Simulation summary

When an O atom (neighbours Ga at 1.88 Å (which has 5 O), Ga at 2.00 Å (5 O), In at 2.17 Å (6 O)) in amorphous In-Ga-Zn-O (In:Ga:Zn = 3:1:1) (pristine structure from quench run 5) is calculated with DFT-r2SCAN (remark: not checked against measurements; a learned potential made the glass), the initial-state chemical shift of the O 1s binding energy from its mean in the defect-free film is -0.10 eV.